First-principles data

formula	symmetry	system	method	near-Fermi-level density of states (DOS, window half-width ≈ 0.4 eV) [states/eV per atom]
Nb8Sc	I4/mmm	-	r2SCAN-L	1.379
Pt5S4Se3Te3	P1	-	LDA	0.273
IrAgCu6	P4/mmm	neutral Cu vacancy (next to 2 Ag, 8 Cu and 2 Ir), 32-atom cell	TM	0.626
PdPt5	P4/mmm	Pd-site Li, 1 in 4	PBEsol	1.416